Simulation summary

transition-state theory on optB88-vdW//r2SCAN+rVV10 predicts that the reaction Hf(NMe2)4 → HfC8H24N4(H)* (in which the surface's O-H bond parts, with what it took from the surface in brackets; Hf(NMe2)4 = tetrakis(dimethylamido)hafnium) at a full inhibitor layer of trichloro(propyl)silane (bound by Si(nPr)Cl3 + H* → SiC3H7Cl2* + HCl; 2.5 per nm²), less one molecule per cell, on amorphous HfO2 with 6.7 OH/nm² (supercell area 1.19 nm², p_gas = 10 Pa) (remark: not checked against measurements; a product has no bond to the surface, and might desorb; one patch of a glass that a learned potential made; the product can fall back, so it assumes a further step that takes 1 s; with estimated vibrations) has a log₁₀ of the net reaction rate per surface site (s⁻¹) at 150 °C, side reactions ignored of -6.4, a log₁₀ of the net reaction rate per surface site (s⁻¹) at 250 °C, side reactions ignored of -9.1 and a log₁₀ of the net reaction rate per surface site (s⁻¹) at 350 °C, side reactions ignored of -11.0. r2SCAN+rVV10 gives the etch step (*O)2SiF2 + PF5(g) → (*O)SiF3 + *OPF4 (PF5 breaking the Si-O back bond) on α-quartz SiO2(0001) with 9.7 geminal silanols per nm² (1.44 nm² cell) (remark: charges from the smooth valence density) a Σq_Bader (gas-derived atoms, TS) of -0.15 e and a sum of the Bader charges of the atoms from the gas phase (products adsorbed) of -0.15 e. PBEsol predicts that Cu self-diffusion along the coincidence interface of Cu(111) with Al-terminated wurtzite AlN(0001) (coincidence-site match of 13:9 surface cells, θ = 13.9°, AlN strain -2.2%, -2.2%) (remark: the same calculation in r2SCAN missed its lab check; an idealized interface) has an Em of the Cu vacancy along [-101] of 0.77 eV, an Em of the Cu vacancy along [1-21] of 0.77 eV, a Cu self-interstitial migration energy along [-101] of 0.52 eV and a Cu self-interstitial migration energy along [1-21] of 0.52 eV. r2SCAN+rVV10//rev-vdW-DF2 gives the reaction Ir(CH2CHCHCH2)(Cp)* + O* → Ir(CH2CHCHCH2)* + cyclo[CH(O)CHCHCHCH]* on Ir(211) (remark: the same calculation in rev-vdW-DF2 missed its lab check; the barrier may be far too high, as the path may not begin at the reactant's lowest pose; DFT didn't follow the whole path) an activation barrier from reactants adsorbed at infinite separation of 3.78 eV. r²SCAN gives H interstitial in amorphous InGaZnO4 (cooling rate 270 K/ps) (averaged over samples) (remark: a learned potential made the glass; not checked against measurements; the RPA puts such levels lower in energy) a (+1/-1) CTL below the CBM (minimum-energy site for each charge, hydridic H only at -1) of -0.99 eV. transition-state theory on ωB97M-V//r2SCAN+rVV10 gives the reaction O-H* + SiH3Cl → O-SiH3* + HCl on amorphous Al2O3 with 7.2 OH per nm² (1.11 nm² cell, gas at 10 Pa) (remark: r2SCAN+rVV10 missed its lab check on sticking probabilities; a higher saddle may lie on the way; one patch of a glass that a learned potential made; other bonds change too; the saddle may be that of another motion; the slab has a lower form) a log10(k_−1/s⁻¹) for the reverse step at 250 °C of 7.5 and a log10 of the probability of reaction per gas-surface collision at 250 °C of -1.5. ωB97M-V//ωB97X-D3(BJ) gives gaseous CF3CFC(O)CF2CF3 (remark: not checked against measurements) an adiabatic electron affinity (AEA) of 3.32 eV. HSE06 gives an O vacancy near the interface of Al2O3 on Si(001) (0.2 Å into the amorphous Al2O3 from interface 1, the upper (001) face of Si against Al2O3, at a site bonded to 1 Al + 2 Si) (remark: one site in one model; shallow levels aren't counted) an equilibrium charge state for any Fermi level position in the Si gap of 0.00 e. r2SCAN+rVV10 gives an adatom of O on free-standing monolayer SnO (remark: not checked against measurements) a formation energy for charge state q = 0, with O2 gas as the source of -1.18 eV, a ΔEf, neutral charge state, Sn-rich conditions of 1.45 eV and a ΔEf, neutral charge state, O-rich conditions of -1.18 eV. HSE06//r2SCAN+rVV10 gives the removal of one surface atom as TiF4(g) on rearranged form of fluorinated rutile TiO2(110), with terminal F and bridging F, after replacing 0.9 O per nm² by 2 F each (surface area of 1.15 nm² per cell) (remark: not checked against measurements; an upper bound; sensitive to the slab's thickness) a removal energy at the easiest site found, with any ligands taken from the surface of 1.92 eV. rev-vdW-DF2//r2SCAN+rVV10 gives pyridine adsorbed on fluorinated rutile SnO2(110), with 4.7 terminal F and 4.7 bridging F per nm² (not dissociated, surface concentration 0.78E14 cm-2) (remark: not checked against measurements; depends on the slab's thickness) an adsorption energy (negative if bound) of -1.08 eV. ωB97M-V//ωB97X-D3(BJ) predicts that the gas-phase dissociative electron attachment e⁻ + InCl(NMe2) → In(NMe2) + Cl⁻ (remark: not checked against measurements) has a 0 K thermochemical limit for the reaction of -1.12 eV. r2SCAN+rVV10 gives one Ag atom on free-standing monolayer 1H-MoS2 with two S vacancies, one in each face and as close as they can be, at 2% biaxial tension (where it lands) a Bader charge on the Ag atom of 0.13 e, a Hirshfeld moment on Ag of 0.02 Bohr magnetons, a net magnetic moment (spin) of 1 Bohr magnetons and a r_min(Ag–Mo) of 2.79 angstrom. DLPNO-CCSD(T)/CBS//B3LYP-D4 plus ωB97M-V/SMD solvation with no outer waters and a literature proton hydration energy gives the aqueous speciation reaction [RuO4] + H2O = [RuO4(OH)]^- + H^+ (remark: the same calculation in ωB97M-V/SMD missed its lab check; the method's mean absolute error on like measurements is 4.4 log units; a large T1 diagnostic) a dissociation constant (pKa, 25 °C) of 23.2. RPBE predicts that an ordered alloy with silicon at a site fraction x = 1/8 on the gallium sublattice of gallium(III) arsenide in F-43m (modeled as electrically neutral Ga7SiAs8 in a F-43m cell) has a lattice constant a_avg expressed for the parent unit cell of 5.821 angstrom. rev-vdW-DF2//r2SCAN+rVV10 gives the reaction AcOH → OAc* + H* (by O-H scission; AcOH = acetic acid) on hydroxylated (-111) surface of monoclinic ZrO2, with 4.5 bridging OH groups per nm² (A = 1.33 nm² per cell) (remark: not checked against measurements) a reaction energy to the adsorbed products, relative to the separated reactants of -1.24 eV.